Compound  Space group  System  Theory  Result
monoclinic Ge3 Ni2 Pd1 Pt1 Si1  Pm  -  DFT (PBEsol)  average DOS within approximately ±0.4 eV of the Fermi level 0.312 states/eV per atom; ΔE<sub>mix</sub> vs. Pm PtPdNi<sub>2</sub>Ge<sub>4</sub> and Pm PtPdNi<sub>2</sub>Si<sub>4</sub> 5.929 meV/atom
tetragonal Mo1 N4 Ti4 (100) surface  I4/m  thickness t = 9.9 Å  PET-OMat-S (machine-learned potential)  surface energy γ 2.1 J/m^2